Calculated properties

Within PBE, Ni4HfZrSi4 in Cmmm (remark: doubtful: it includes the strain energy of another functional's geometry) is found to have a formation energy of -0.78 eV/atom. Al$_{2}$As$_{2}$GaP(11$\bar{2}$0) surface in No. 156 (d$_{slab}$ = 5.9 Å) was studied in PBE0@PBE, where its calculated band gap equals 1.61 eV. Within optB88-vdW, an isolated sheet of Bi$_{2}$SeTe$_{2}$ in No. 160 (1 ML) (remark: doubtful) is found to have an ionization potential of 6.06 eV. A neutral O vacancy (site 1 of 2) in Cu4O3 in I41/amd (28-atom cell) was studied in r²SCAN (remark: doubtful), where its net spin moment of the cell equals 5.712 μB. Si substituting for As (site 1 of 2) in Al7P2As2Sb3 in Cm (1 in 6) was studied in PBEsol, where its calculated widest gap near the Fermi level equals 0.587 eV and its calculated gap between filled and empty levels equals 0.000 eV. Within r²SCAN, the (110) surface of zinc-blende SiGe in F-43m (7.9 Å film, hydrogen-capped) is found to have an electron affinity of 3.22 eV. A Sb substitutional on Se (SbSe) (site 1 of 2) in SSeW in No. 12 (1 out of 8) was studied in PBE+D3(BJ) (remark: doubtful), where its net spin moment of the cell equals 0.498 μB and its largest spin moment on one atom equals 0.057 μB. A N substitutional on Se (NSe) (site 1 of 3) in MoSe$_{3}$TaTe in No. 156 (1 out of 12) was studied in rev-vdW-DF2, where its substitution energy equals -0.16 eV. Within PBEsol, a (100)-oriented surface of hafnium zirconium carbide (HfZrC) in No. 31 (d$_{slab}$ = 5.0 Å) is found to have a density of states within about 0.2 eV of the Fermi level of 0.750 states/eV per atom. ordered Zr$_{0.5}$Ti$_{0.5}$Si in No. 26 was studied in SevenNet-0 (machine-learned potential) (remark: without LO-TO splitting), where its highest zone-center phonon equals 390 cm-1. Within MACE-MPA-0 (machine-learned potential), a neutral C self-interstitial (C$_{\mathrm{i}}$) in rock salt CHf (32-atom supercell, C-rich conditions) (remark: doubtful) is found to have a formation energy of 4.15 eV. intermetallic SrPtIn$_{2}$(001) surface in No. 63 (d$_{slab}$ = 8.0 Å) was studied in PBEsol, where its work function equals 3.49 eV. Within PBE, the (10-10) surface of Hf2ZrC3 in P-3m1 (11.4 Å film) is found to have a surface energy of 3.85 J/m2. Within PBEsol, Ga2SeS in Pmn21 is found to have a formation energy of -0.54 eV/atom. The (001) surface of alpha-cristobalite GeO2 in P41212 (7.3 Å film) was studied in PBEsol, where its electron affinity equals 6.02 eV. Within vdW-DF-cx, a (11$\bar{2}$0)-oriented surface of gold aluminum telluride (AuAlTe$_{2}$) in No. 160 (d$_{slab}$ = 6.7 Å) (remark: doubtful: it includes the strain energy of another functional's geometry) is found to have a surface energy of 0.25 J/m2.